product complex of the gas-phase abstraction Ni(tmeda)Cl2 + H → Ni(tmeda)Cl + HCl, doublet; tmeda: tetramethylethylenediamine by PBE0-D3(BJ)//ωB97X-D3(BJ) (remark: not checked against measurements) → enthalpy at 298 K with respect to the infinitely separated reactants -119.6 kJ mol⁻¹
gaseous SiH2(NMe3)⁺, doublet, cation of: dihydrido(trimethylamine)silicon by ωB97X-D3(BJ) → silicon–hydrogen distance (centre to ligand) 1.482 angstrom, distance between Si and N 1.877 angstrom, H–Si–H valence angle 115 deg, angle H-Si-N 104 deg
HfO2 (tetragonal, P42/nmc) with [Zr] = 25% of cation sites and the dopants filling consecutive cation planes normal to the FE-phase a axis one by one, fully relaxed Hf24Zr8O64 supercell by r2SCAN+rVV10 → mean Born charge of zirconium 5.38 e, mean Born charge of hafnium 5.30 e, mean Born charge of oxygen -2.66 e
reaction MoCp(CO)2(NO)* → MoCp(CO)(NO)* + CO* on Mo(110) precovered with 1.7 (Cp) per nm², cell cross-section 1.75 nm^2 by RPBE//rev-vdW-DF2 (remark: an adsorbed state may be short-lived; it may split as it lands) → E_a from the adsorbed reactant 0.34 eV
Al(CH3)3 adsorbed on Ni(111) by optB88-vdW//rev-vdW-DF2 (remark: the same calculation in rev-vdW-DF2 missed its lab check; some starts fell apart, so it may be short-lived) → adsorption energy (negative values indicate binding) -1.45 eV, formation energy, ΔE_form, using solid Al, CH4 gas and H2 gas as references 0.37 eV
the first transition state in the aqueous cleavage of the Hf-O bond of Hf(OH)3-OY(OH)2(H2O) (a cluster model of doped or mixed HfO2) by HF with H3O⁺, 3 further explicit waters, etchant at 1 mol/L, its parts already together, a path on which the metal first binds the new group; at this point: Hf-F forms by B3LYP-D4/C-PCM → Hf-O bond distance (bond to the leaving group) 2.098 angstrom, imag. freq. (abs. value) 111 cm^-1, hafnium–fluorine separation along the forming bond 3.084 angstrom, entering group–reaction centre–leaving group angle 78 deg
Ti at the Σ7 (111) twist grain boundary in fcc Cu, one solute atom per 1.16 nm² by DFT-PBEsol (remark: only its sign in r2SCAN was checked against measurements) → change in ideal work of separation per segregant atom, Rice-Wang thermodynamic model, segregant at its most favourable site on either fracture surface (negative if embrittling) 0.04 eV
atomic fluorine on the bare IrO2(110) surface, at an adsorbate coverage of 0.83 per square nanometre by RPBE (remark: the same calculation in r2SCAN+rVV10 missed its lab check; the thin slab distorts) → E_ads (negative for stable adsorption) -3.89 eV, adsorption energy with respect to 1/2 F2(g) -2.91 eV
HfO2 + 18.8 at.% Si (cation basis), orthorhombic Pbca, antipolar, zero pressure, one Hf26Si6O64 SQS by HSE06 on r2SCAN+rVV10 geometries (remark: not checked against measurements) → computed band-gap energy (counting any defect levels) 5.55 eV
AlF2 on the Al-terminated (110) surface of Al3Ta by rev-vdW-DF2 → Bader charge on the adsorbate (net) -0.43 e, adsorption-induced work function change at a coverage of one adsorbate per 1.4 nm² 0.37 eV, ω_max of the adsorbate (harmonic) 792 cm^-1
periodic (100) heterostructure of rutile-structured TiO2 and SiO2, stress-free stack of alternating 7- and 1-cation-plane slabs, P2/m, ideal rutile coordinate system, evaluated for one domain at 0 K and constant strain by DFT (LDA) (remark: the same calculation in r2SCAN+rVV10 missed its lab check; undoped rutile TiO2 comes out much too soft) → mean static dielectric constant ε_0 111, out-of-plane static dielectric constant 68.6, static relative permittivity along the a axis 68.7, static κ along the b axis 79.2, static permittivity parallel to the c axis 186
extra hydrogen atom in an interstitial position near the boundary between HfO2/SiO2 and the (001) face of Si0.75Ge0.25 strained to match silicon, 1.0 Å into the Si0.75Ge0.25 from interface 1, the upper (001) face of Si0.75Ge0.25 against SiO2, bonded to 2 Si at charge +1, bonded to 1 Si at charge -1 by TASK (remark: one site in one model; shallow levels aren't counted; probably a metastable form; its depth differs with its charge) → stable charge state q at E_F = E_V (Si0.75Ge0.25) 1 e, stable charge state at the CBM of Si0.75Ge0.25 -1 e
amorphous Ga-Zn oxide (Ga:Zn = 1:1), Ga atom (neighbours O at 1.87, 1.91, 1.93, 2.06 and 2.11 Å; nearest metal Zn at 2.91 Å; 2.4 Å from the defect) at an O vacancy holding one H (charge 0; as H on metal; the missing O was bonded to 2 Ga and 2 Zn; nearest metals Zn at 1.9 Å, Zn at 2.0 Å, Ga at 2.4 Å, Ga at 2.4 Å and Zn at 3.1 Å) by LAK on r2SCAN geometries (remark: not checked against measurements; a learned potential made the glass; the isotropic part lacks core polarization; this form is never the stable one in HSE06) → a_iso for ⁶⁹Ga 58.1 MHz, smallest-magnitude principal value of the ⁶⁹Ga hyperfine tensor 52.9 MHz, ⁶⁹Ga hyperfine tensor eigenvalue of second-largest magnitude 53.9 MHz, largest-magnitude principal value of the ⁶⁹Ga hyperfine tensor 67.5 MHz
amorphous SiO2 with 4.1 OH per nm², reaction O-H* + HfI4 → O-HfI3* + HI at a full inhibitor layer of acetic acid (bound by AcOH + OH* → C2H3O2* + H2O; 3.4 per nm²), less one molecule per cell,, 1.45 nm² cell by r2SCAN+rVV10 (remark: an unconfirmed saddle; one patch of a glass that a learned potential made; the slab has a lower form) → Bader charge of the reacting O atom at the transition state -1.48 e, Bader charge of the reacting H atom at the transition state 0.24 e, Bader charge of the reacting Hf atom at the transition state 2.33 e, Bader charge of the reacting I atom at the transition state -0.26 e
amorphous In-Ga-Zn oxide (In:Ga:Zn = 3:1:2), O atom (bonded to 4 In; 3.01 Å from the defect) at an O vacancy holding one H (charge +1; as H on metal; the missing O was bonded to 3 In and 1 Zn; nearest metals Zn at 1.7 Å, In at 2.2 Å, In at 2.5 Å, In at 2.6 Å and In at 3.4 Å) by LAK on r2SCAN geometries (remark: such values missed their lab check; a learned potential made the glass; includes a lasting rearrangement of the glass) → ¹⁷O C_Q 1.46 MHz
clean TiN(100) surface, surface Ti atom (bonded to 5 N, and to Cl of the adsorbate; level with the adsorbate-free surface's top heavy atom) beside the adsorbed product of the step SiMe3Cl → SiMe3* + Cl*, surface concentration Γ = 0.86 nm⁻² by PBEsol ΔSCF on r2SCAN+rVV10 geometries (remark: its lab check passed, but had no case like this; the product may have lower forms) → XPS chemical shift of Ti 2p3/2 from the substrate component 0.35 eV